First-principles data

With ωB97X-D3(BJ), we obtain for the gas-phase reaction RuCp2 + Si(OH)4 → Ru(OSi(OH)3)Cp + CpH (second reactant: a molecular model of a silanol, in a model with no Si-H; surface modeled: silica) (remark: the new group bends back onto the metal, which a surface may not allow) a Ru–O internuclear separation for the new bond in the first-listed product of 2.03 angstrom, a Mayer bond order of the new Ru-O bond in the first product of 0.51 and a Ru Hirshfeld charge (first product) of 0.37 e.
With HSE06, we obtain for As on N's site in free-standing monolayer h-BN (remark: such sites, shapes and spins missed their lab check) a μ_spin, net, at charge +1 of 1 μB, a nearest-neighbor As–B distance in charge state +1 of 2.02 angstrom, a Bader net charge on arsenic in charge state +1 of -0.16 e, a μ_spin, net, at charge 0 of 0.0 μB, a nearest-neighbor As–B distance in charge state 0 of 1.99 angstrom and a Bader net charge on arsenic in charge state 0 of -0.27 e.
Calculations on the reaction Ru(tmm)(CO)3 → Ru(tmm)(CO)2* + CO* (Ru(tmm)(CO)3 = tricarbonyl(trimethylenemethane)ruthenium) at a full inhibitor layer of ethanol (bound by EtOH → C2H5O* + ½ H2; 6.7 per nm²), less one molecule per cell, on bare TiN(100) slab (cell footprint 1.78 nm², gas pressure set to 10 Pa) with transition-state theory on rev-vdW-DF2//r2SCAN+rVV10 (remark: not checked against measurements; with estimated vibrations) yield an activation energy for reaction out of the adsorbed state from the Arrhenius equation at 250 °C of 1.89 eV, a log10(k/s⁻¹) from the adsorbed state at 250 °C of -7.0, a log10 of the reverse rate constant in s⁻¹ at 250 °C of 9.4 and a log10(r_fwd / s⁻¹) per site at 250 °C, reverse reaction neglected of -16.6.
Calculations on the reaction [C2H3O2]* + HfI4 → I* + [C2H3O2]HfI3* at a full inhibitor layer of acetic acid (bound by AcOH → C2H3O2* + ½ H2; 6.7 per nm²), less one molecule per cell, on clean Cu(111) (cell footprint 1.48 nm², gas pressure set to 10 Pa) with transition-state theory on rev-vdW-DF2//r2SCAN+rVV10 (remark: not checked against measurements; from a constrained structure, not a true saddle; the top may be a constrained point on the way into the layer; with estimated vibrations) yield a log10(k/s⁻¹) from the adsorbed state at 250 °C of 5.8.
Calculations on the niobium–tellurium neutral-atom pair in isolation (lowest state identified, atoms colliding head-on, vs. initial relative kinetic energy) with scalar-relativistic ωB97M-V (remark: not checked against measurements) yield a classical turning point at 1 eV of 1.974 angstrom, a classical turning point at 3 eV of 1.905 angstrom, a classical turning point at 10 eV of 1.752 angstrom, a classical turning point at 30 eV of 1.535 angstrom, a classical turning point at 100 eV of 1.236 angstrom and a classical turning point at 300 eV of 0.959 angstrom.
Calculations on HCl attack on an In(OH)2(H2O)-PH2 cluster representing InP with In–P bond rupture in aqueous medium (via initial addition of the incoming ligand to the metal, 1 M etchant as a preformed complex, 3 added explicit waters) with ωB97M-V/C-PCM//B3LYP-D4 (remark: this method missed its lab check; the metal has fewer neighbors than in many solids, so may react far more easily than its film; the metal may hold too few waters; ωB97M-V's barriers on metals are below measured ones) yield an effective activation Gibbs energy at 25 °C (maximum rise above the lowest preceding minimum, reactants included) of 97.0 kJ mol⁻¹ and a log10(k_Eyring/s⁻¹) per bond at 25 °C with 1 mol/L pre-associated etchant of -4.2.
With HSE06 on r2SCAN geometries, we obtain for an In atom (bonded to 5 O; 2.83 Å from the defect) at an O vacancy (charge 0; the missing O was bonded to 3 In; nearest metals In at 1.8 Å, In at 2.2 Å, In at 2.3 Å, In at 2.8 Å and Ga at 3.8 Å) in amorphous In-Ga mixed oxide with a molar In-to-Ga ratio of 3:1 (remark: such values missed their lab check, which had only other elements; a learned potential made the glass; the sign means little, as η is near 1) a ¹¹⁵In quadrupolar coupling constant C_Q of -72 MHz.
Calculations on gas-phase fragmentation of the SnH3(NiPr2)⁻ anion to SnH2(NiPr2)⁻ and atomic hydrogen with ωB97M-V//ωB97X-D3(BJ) (remark: not checked against measurements; the ion is at best metastable) yield a dissociation energy at 0 K of 0.85 eV.
Calculations on the reaction Sc* + 3 F* + 3 Hacac(g) → Sc vacancy + Sc(acac)3(g) + 3 HF(g) at a top Sc atom (originally bonded to 5 F) on ScF3(100) at its fivefold site (1.62 nm² cell) with ωB97M-V//r2SCAN+rVV10 (remark: r2SCAN+rVV10 missed its lab check on which materials etch; the vacancy's form may be peculiar to r2SCAN+rVV10) yield an overall reaction energy per removed atom of 3.94 eV.
With RPBE ΔSCF on r2SCAN+rVV10 geometries, we obtain for a surface Mo atom (bonded to 10 Mo, and to C of the adsorbate; 0.1 Å above the adsorbate-free surface's top heavy atom) beside intact adsorbed 1,3-dimethylimidazol-2-ylidene on clean Mo(110) (coverage 0.89 × 10¹⁴ cm⁻²) (remark: its lab check passed, but had no case like this) a Mo 3d5/2 BE (vs. EF, one-point calibration to experiment) of 227.71 eV and a Mo 3d5/2 relative binding energy (substrate line set to zero) of -0.19 eV.
With B2GP-PLYP-D3(BJ)//ωB97X-D3(BJ), we obtain for the gas-phase ion-pair formation e⁻ + Ta(NEt)Cl3 → TaCl3⁻ + NEt⁺ (rearranged) + e⁻ (remark: not checked against measurements; a ground state's spin is unsure) a minimum energy thermochemically required for the reaction at 0 K of 12.15 eV.
With r2SCAN+rVV10, we obtain for the reaction O-H* + HfCl4 → O-HfCl3* + HCl at a full inhibitor layer of (dimethylamino)trimethylsilane (bound by SiMe3(NMe2) + H* → SiC3H9* + C2H7N; 2.7 per nm²), less one molecule per cell, on amorphous MoO3 slab with a surface OH density of 4.1 per nm², modeling the native oxide on molybdenum (1.46 nm² surface unit cell) (remark: a surface atom is drawn up, over an unknown barrier; an unconfirmed saddle; one patch of a glass that a learned potential made) a QTAIM charge of the reacting H atom at the transition state of 0.40 e, a QTAIM charge of the reacting Hf atom at the transition state of 2.53 e and a QTAIM charge of the reacting Cl atom at the transition state of -0.37 e.
With HSE06 on r2SCAN+rVV10 geometries, we obtain for Gd on the Hf sublattice paired with a missing O atom at the 180° ferroelectric domain wall on (010) in polar orthorhombic (Pca2₁) Hf0.5Zr0.5O2 (tetragonal pattern preserved, polar layers aligned, layered cation ordering along c, charge state +1, defect at (0, 0, 0) and (0.25, -0.25, 0.25) in the nonpolar parent cell, 3-fold coordinated O site, one defect per 53 Å² of wall area) (remark: not checked against measurements; the wall slides freely from some places; the wall is held partway through a step, so it depends on the defects' spacing; uncorrected for its images' field, which can attract the wall) an Eb to the domain wall (positive if attractive) of 0.516 eV.
With B2GP-PLYP-D3(BJ)//ωB97X-D3(BJ), we obtain for the dissociation of TaO2I into TaO2 and I in the gas phase (remark: not checked against measurements) a ΔE_diss(0 K) of 3.30 eV.
Calculations on the HfCl2(NCO) + Cl⁻ channel of DEA to gaseous HfCl3(NCO) with PBE0-D3(BJ)//ωB97X-D3(BJ) (remark: not checked against measurements) yield a minimum energy thermochemically required for the reaction at 0 K of 1.71 eV.
Calculations on the gas-phase dissociative ionization e⁻ + BH2(NHtBu) → BH(NHtBu)⁺ + H + 2 e⁻ with r2SCAN-D4//ωB97X-D3(BJ) (remark: not checked against measurements) yield a minimum energy thermochemically required for the reaction at 0 K of 10.61 eV.